DFT results

We ran harmonic transition-state theory on optB88-vdW//rev-vdW-DF2 on the elementary step SiCl3CH3* + * → SiCl2CH3* + Cl* on tetragonal MoSi2(112) with Si termination (remark: the same calculation in rev-vdW-DF2 missed its lab check on barriers) and found that its log10 of the forward rate constant in s⁻¹ at 200 °C is 4.2, its log10 of the forward rate constant in s⁻¹ at 300 °C is 5.6, its log10 of the forward rate constant in s⁻¹ at 400 °C is 6.6, its base-10 logarithm of the per-site reverse rate constant in s⁻¹ at 300 °C and unit coverages is -5.5 and its log10 of the probability of reaction per surface impingement from the gas at 300 °C is -6.1. We ran PBEsol on molybdenum at the cobalt position in fluorite-type cobalt disilicide in #225 (remark: not checked against measurements) and found that its lowest eigenvalue of the elastic dipole tensor (positive for lattice expansion) is 3.1 eV, its P2, elastic dipole tensor eigenvalue with P1 ≤ P2 ≤ P3 (positive for expansion) is 16.1 eV and its maximum eigenvalue of the elastic dipole tensor Pij (positive = expansive) is 16.1 eV.